Calculated properties

Mg2Ni (I4/mcm) was studied in DFT (PBEsol) (remark: doubtful), where its density of states within about 0.2 eV of the Fermi level equals 0.366 states/eV per atom.
Within SOGGA, NiCo4Pt3 (No. 6) is found to have a density of states within about 0.2 eV of the Fermi level of 1.068 states/eV per atom, a spin polarisation near the Fermi level of -65.20 % and a largest spin moment on one atom of 1.854 μB.